Calculated properties

Within HSE06, BaZnAm2S5 (I4/mcm) is found to have a calculated direct band gap of 1.26 eV.